| Compound | Space group | System | expt. | Method | Remark | Result |
|---|---|---|---|---|---|---|
| ZrTeS4 | - | Sb incorporated on the S sublattice (SbS) (next to 2 Te and 1 Zr) in a sheet, 1 out of 48 | - | HSE12s | - | cell spin magnetic moment 1 Bohr magnetons; highest spin magnetic moment among all atomic sites 0.443 Bohr magnetons |
| monoclinic sodium hexafluoroscandate | - | H incorporated on the F sublattice (HF) (site 1 of 3), 1 out of 24 | - | GGA-PBEsol | - | substitutional energy 5.03 eV |
| BaNi4Au8 | I4/mmm | - | - | GGA-PBEsol | doubtful: it relaxed to a cell whose proportions differ from the given one's by over 8% | DOS within ~0.4 eV of E_F 0.790 states/eV per atom |
| ordered Cd0.5Zn0.5S0.625Te0.375 | P3m1 | neutral vacant Te site (VTe) (next to 1 Cd and 3 Zn), 48-atom simulation cell, with respect to the elemental phases | - | AM05 | doubtful: it includes the strain energy of another functional's geometry | energy of formation 3.05 eV |
| (11-20)-oriented MoNbN surface | P3m1 | thickness t = 6.2 Å | - | GGA-PBEsol | - | DOS within ~0.2 eV of E_F 0.818 states/eV per atom |
| (11-20)-oriented GaZnAsS surface | R3m | thickness t = 13.7 Å | - | HSE06 hybrid DFT | - | calculated energy gap 2.25 eV |
| ordered Sc0.25In0.5Al0.25N | Amm2 | Mg incorporated on the Sc sublattice (MgSc), 1 out of 4 | - | MS-B86bl | doubtful: it includes the strain energy of another functional's geometry | substitutional energy 3.44 eV |
| ilmenite-type lithium niobate | R-3 | - | LiNbO3 (R3c): band gap = 4.0 eV (approximate) | DFT-LDA | - | calculated largest gap near E_F 3.958 eV; calculated highest occupied to lowest unoccupied eigenvalue gap 3.958 eV |